DFT results

Co4Be17Al3 (I-42m), spin-orbit: if heavy by r2SCAN meta-GGA => r2SCAN square-wire resistivity ρ (w = 8 nm, T = 300 K, any SOC correction included) 49.7 micro-ohm cm